Calculated properties

At the r²SCAN level, Tb3Tm (I4/mmm, #139) shows a Fermi-surface variation of the superconducting energy gap Δ calculated with r2SCAN of 27 %, a clean-limit coherence length (r2SCAN) of 89 nm, a clean-limit London penetration depth (r2SCAN) of 62 nm, a λ⟨ω²⟩ (r2SCAN) of 61 meV², an α²F-weighted log-average phonon energy from r2SCAN of 7.9 meV and a Jd (clean limit) of 29 MA/cm². At the r²SCAN level, Ta2NiAs (P2_1/m, #11) shows a ħω_p (r²SCAN) of 3.46 eV, a r2SCAN resistivity of a square wire of width 8 nm at 300 K of 44.3 μΩ·cm, a Ziman resistivity ρe-ph at T = 77 K (r²SCAN) of 6.50 μΩ·cm, a Drude relaxation time at 300 K (r2SCAN) of 10.5 fs, a phonon-limited (1/ρ)(dρ/dT) at T = 300 K from r2SCAN of 0.359 % per K and a maximum-to-minimum directional resistivity ratio of 2.00. At the r²SCAN level, GaAlSe3 (Cc, #9) shows an E_f of -0.85 eV/atom. At the rev-vdW-DF2 level, Bi2OS2 (P4/nmm) shows a layer exfoliation energy of 36.0 meV Å⁻². According to r²SCAN, Sc2MgGe2 (P4/mbm, #127) has an average volume per atom of 19.3 Å³/atom. At the r²SCAN level, the (013) surface of YVFe11 (Imm2) shows a surface energy of 2.29 J m⁻². According to r2SCAN+rVV10, Cs2BeO2 (P2_1/c, #14) has a bulk modulus K of 25 GPa. According to Boltzmann equation in r2SCAN, with Zn's mass set to 14, zinc cyanamide (I-42d, #122) (temperature: 300, grain: 20, mass of: Zn, mass: 14.0) has a κl,avg (300 K, BTE, r2SCAN, mass of one element modified) of 7.98 W/(m·K), a maximum directional κL at 300 K from the r2SCAN phonon Boltzmann transport equation with one element's mass modified of 9.29 W/(m·K), a lattice thermal conductivity along the least conductive direction at 300 K (BTE, r2SCAN, one element's atomic mass modified) of 7.32 W/(m·K), a ratio of κph along the most conductive direction to that along the least conductive at 300 K with one element assigned a different mass (Boltzmann transport, r²SCAN meta-GGA) of 1.27, a direction-averaged κL at 300 K without isotope scattering (r2SCAN phonon BTE, modified atomic mass for one element) of 8.01 W/(m·K) and an average frequency-normalised phonon broadening at 300 K from Boltzmann transport in r2SCAN with a modified mass for one element of 1.54 %. At the r²SCAN level, CdSnAsP (I2_12_12_1, #24) shows an average volume per atom of 26.9 Å³/atom. At the r2SCAN+rVV10 level, Sr3AlAs3 (Cmce, #64) shows a lattice thermal conductivity along the a axis at 300 K from the Boltzmann transport equation with r2SCAN of 1.69 W/(m·K), a lattice thermal cond. κ_latt ∥ b (T = 300 K, r2SCAN, Boltzmann eq.) of 1.66 W/(m·K), a lattice thermal conductivity along the c axis at 300 K (BTE, r2SCAN) of 2.09 W/(m·K), a phonon mean-free-path at a normalised accumulated thermal conductivity of 0.5 at 300 K (Peierls–Boltzmann equation, r²SCAN) of 31.7 nm, a mean κ_lat at 300 K with no phonon–isotope scattering (r2SCAN phonon BTE) of 1.81 W/(m·K) and a four-phonon scattering rate of heat-carrying phonons normalized to their total rate at 300 K (Boltzmann equation, r2SCAN functional) of 6.3 %. At the r²SCAN level, CaBe2N2 (I4/mcm, #140) shows a rigidity modulus of 70 GPa and a modulus of elasticity of 176 GPa. According to r²SCAN, the (111) surface of Zn3Zr2O7 (Cmc21) has a surface energy of 1.25 J m⁻². According to an optimally tuned hybrid, C5A3 (pentacalcium trialuminate) has a theoretical E_gap of 7.57 eV. According to r²SCAN, La7Rh5 (Cm, #8) has an E_f of -0.66 eV/atom. According to r²SCAN, potassium pentazolate (Pnma, #62) has a rigidity modulus of 8 GPa and a modulus of elasticity of 20 GPa. According to isotropic Eliashberg theory in r2SCAN, LaPtCuSn2 (P2_1/m, #11) has an isotropic Eliashberg Tc (r2SCAN) of 0.4 K. At the r2SCAN+rVV10, with HSE06's ε∞ level, beta-vanadyl sulfate (Pnma, #62) shows a static k value of 7.6. At the r²SCAN level, SrSn2P2 (R-3m, #166) (remark: without scattering by electrons) shows a lattice thermal conductivity along the a axis at 300 K from the Boltzmann transport equation with r2SCAN of 7.66 W/(m·K), a lattice thermal cond. κ_latt ∥ b (T = 300 K, r2SCAN, Boltzmann eq.) of 7.66 W/(m·K), a lattice thermal conductivity along the c axis at 300 K (BTE, r2SCAN) of 3.71 W/(m·K), a mean κ_lat at 300 K with no phonon–isotope scattering (r2SCAN phonon BTE) of 6.81 W/(m·K) and a κL along the highest-κ direction at 300 K (r2SCAN, BTE) of 7.66 W/(m·K). According to r²SCAN, TbFe2Al (P-3m1) has a bulk modulus K of 93 GPa. According to r²SCAN, a (110)-oriented surface of wolframite-type scandium tantalate has a surface energy of 1.35 J m⁻². At the r²SCAN level, Hf2Ge (I4/mcm, #140) shows a minimum directional plasma frequency of 2.90 eV, a largest principal value of the plasma frequency tensor of 5.14 eV, a plasma frequency along the a axis of 2.90 eV, a plasma frequency along the b axis of 2.90 eV, a c-axis plasma energy ħω_p of 5.14 eV and an RMS Fermi velocity vF,rms of 5.08 10⁵ m/s. According to r2SCAN+rVV10, RbLiBeTe2 (Cmme, #67) has a rigidity modulus of 14 GPa and a modulus of elasticity of 35 GPa. According to r2SCAN+rVV10, a (111)-oriented surface of As16S17 (P2, #3) has a surface energy of 0.14 J m⁻². According to linear response in r2SCAN, Y2CdGe2 (P4/mbm) has an electron-phonon coupling constant λ of 0.26.